{"compound": "tetragonal (P42/nmc) phase of HfO₂ doped with In on 6.25% of cation sites, with 1.56% of the O sites vacant for charge compensation", "system": "epitaxially strained to the (111) plane of the polar phase at 0% biaxial strain, in its own lowest-energy orientation, single Hf₃₀In₂O₆₃ SQS", "method": "r2SCAN+rVV10", "remark": "the tetragonal cell is distorted, and is tetragonal only on average", "mean Born charge of indium [e]": 3.53, "mean Born charge of hafnium [e]": 5.20, "mean Born charge of oxygen [e]": -2.59}